First-principles data

With RPBE//rev-vdW-DF2, we obtain for the reaction Co(acac)3(g) + 2 SiH3N(CH3)2(g) → CoSi2(s) + 9/5 CH2CCCCH2(g) + 2 CH3NCH2(g) + 6 CO(g) + 109/10 H2(g) (acac: acetylacetonate) (remark: this method missed its lab check, putting depositions too far uphill) an electronic energy change of the reaction, ΔE of 15.23 eV, a ΔrG at 200 °C, pi = 1 bar for every gas of 0.62 eV, a ΔrG at 300 °C, pi = 1 bar for every gas of -1.88 eV and a ΔrG at 400 °C, pi = 1 bar for every gas of -4.40 eV.
Calculations on InP (F-43m) with Sb replacing 3.12% of the P atoms (6.1×10²⁰ cm⁻³) (periodic dopant array, charge state q = 0, cell fixed to the undoped r2SCAN+rVV10 lattice, no SOC) with HSE06 on r2SCAN geometries (remark: not checked against measurements) yield an energy shift of the top of the valence band on doping, with the cores of the host atoms lined up of 0.071 eV, a fraction of spectral weight preserved at the valence band edge of 95 %, a Sb-projected weight of the valence-band edge of 8.4 %, a ΔEC on doping (host-core aligned) of 0.032 eV, a fraction of spectral weight preserved at the conduction band edge of 97 % and a fraction of the conduction band edge state on antimony of 0.9 %.
Calculations on a defect pair of O-site N and Hf-site Ti in polar orthorhombic HfO2 (Pca21) (charge 0, spin 1/2, on the O site with 3 Hf at a mean 2.10 Å, about C1 symmetry, nucleus: O with 3 Hf at 2.11 to 2.21 Å and 1 Ti at 2.28 Å, 2.68 Å from the atom with the most spin) with HSE06 (remark: this charge is never the stable one; the electron may be partly the host's own) yield an oxygen-17 hyperfine interaction tensor eigenvalue closest to zero of -12.4 MHz, a ¹⁷O HFC principal value Aii (second largest in magnitude) of -12.6 MHz, a largest-magnitude principal value of the ¹⁷O hyperfine tensor of -30.8 MHz and an A_iso^core(¹⁷O) of 4.72 MHz.
Calculations on the protonolysis reaction Mo(NH2)3Cl2(g) + NH3(g) → Mo(NH2)4Cl(g) + HCl(g) with ωB97X-D3(BJ) yield a S(products) − S(reactants) at 298 K and 1 bar of 13.5 J/(mol K) and a zero-point energy correction to the reaction enthalpy of -13.1 kJ/mol.
Calculations on the reaction Ge-Se + H2O → Ge-OH + H-Se of one molecule with one Ge-Se bond in non-crystalline GeSe2 (single reaction site picked for a low TS: breaking bond 2.41 Å, first shell of attacked Ge 4 Se, first shell of leaving Se 2 Ge, angle at leaving atom 108°) with r2SCAN+rVV10 (remark: this method missed its lab check on reaction energies; a learned potential made the glass) yield a product-state energy with the free molecule plus empty glass as the zero of energy (negative = more stable) of -0.11 eV.
Calculations on an O atom (bonded to 1 Ga and 2 Zn at 1.84 to 1.96 Å) in In-Ga-Zn oxide (amorphous, 2:1:3 metal atomic ratio) (defect-free, melt-quenched sample 7) with r2SCAN with semicore states (remark: such values missed their lab check; a learned potential made the glass) yield a ¹⁷O quadrupole coupling constant (C_Q) of 4.47 MHz.
Calculations on an added O atom (bonded to 1 H at 0.96 Å and 1 Si at 1.67 Å with an angle of 114°; 0.1 Å into the amorphous SiO2 from the Si0.75Ge0.25/SiO2 interface at the channel's upper face) at an O vacancy with added H and OH (charge 0; 0.2 Å into the amorphous SiO2 from the Si0.75Ge0.25/SiO2 interface at the channel's upper face) in a stack of HfO2/SiO2 on Si0.75Ge0.25(001) strained to Si with r2SCAN ΔSCF on HSE06 geometries (remark: atoms' shifts narrowly missed their lab check; one small model of the interface; the alloy is an ordered stand-in) yield a ΔBE of O 1s (reference: mean line inside the a-SiO2 on top of the channel, defect absent) of -0.04 eV.
Calculations on the aqueous cleavage of the Si-Si bond of Si(OH)3-Si(SiH3)2GeH3 (a cluster model of SiGe) by HF (3 further explicit waters, etchant at 1 mol/L, associative path) with ωB97M-V/SMD//B3LYP-D4 (remark: this method missed its lab check) yield an Eel(reactant complex) − Eel(separated reactants) of -42.9 kJ/mol, an electronic energy of transition state 1 (silicon–fluorine bond formation) referenced to the infinitely separated reactants of -15.2 kJ/mol, a ΔE_elec of the first intermediate (adduct) vs. separated reactants of -33.9 kJ/mol, an electronic energy of the second transition state (Si–Si bond breaking) with respect to the isolated reactants of -13.7 kJ/mol, an INT2 electronic energy relative to infinitely separated reactants (bond broken, new substituent on the central atom) of -32.3 kJ/mol and a ΔE(TS3, H transfer) relative to isolated reactants of -24.5 kJ/mol.